DFT results

## SiMe2(OMe)2 adsorbed on α-cristobalite SiO2(101) with 4.9 single silanols per nm², adsorbed without dissociation, 0.61/nm²
r²SCAN+rVV10 results
min. d(H···O), H-bond with surface O-H as the donor: 1.72 Å
largest C-O bond length change upon adsorption: 0.017 Å
largest Si-O bond length change upon adsorption: 0.015 Å
largest Si-C bond length change upon adsorption: -0.011 Å